{"compound": "rhombohedral As10S12O12(10-11)", "space_group": "No. 166", "method": "r²SCAN+rVV10", "specific surface energy [J m-2]": 0.15}
{"compound": "Cr4C3N", "space_group": "P-6m2", "system": "(11-21) surface, no spin", "method": "r²SCAN", "specific surface energy [J m-2]": 3.70}
{"compound": "tetragonal TlGeTe2(1 1 2)", "space_group": "No. 140", "method": "r²SCAN+rVV10", "specific surface energy [J m-2]": 0.33}
{"compound": "orthorhombic vanadium disilicide(1 0 1)", "space_group": "No. 22", "method": "r²SCAN", "specific surface energy [J m-2]": 2.22}
{"compound": "Ru3RhSb9Te3", "space_group": "R3", "system": "(12-32) surface", "method": "r²SCAN", "remark": "may be polar", "specific surface energy [J m-2]": 0.95}
{"compound": "ThSn2O6", "space_group": "C2/m", "system": "(10-1) surface", "method": "r²SCAN", "specific surface energy [J m-2]": 0.99}
{"compound": "tetragonal CdMg3Li8Si4Te16(1 1 1)", "space_group": "No. 81", "method": "r²SCAN", "specific surface energy [J m-2]": 0.34}
{"compound": "triclinic WAl6O12(1 0 1)", "space_group": "No. 1", "method": "r²SCAN", "remark": "may be polar", "specific surface energy [J m-2]": 1.75}
{"compound": "Sc3S4", "space_group": "C2/m", "system": "(001) surface", "method": "r²SCAN", "specific surface energy [J m-2]": 0.57}
{"compound": "tetragonal LuS2(1 1 2)", "space_group": "No. 129", "method": "r²SCAN+rVV10", "remark": "perhaps lowered by a distortion", "specific surface energy [J m-2]": 0.76}
{"compound": "triclinic Ta4Na3KSi8O28(1 0 -1)", "space_group": "No. 1", "method": "r²SCAN", "remark": "perhaps lowered by a distortion", "specific surface energy [J m-2]": 1.23}
{"compound": "Zr3S4", "space_group": "Cmmm", "system": "(010) surface", "method": "r²SCAN", "specific surface energy [J m-2]": 0.61}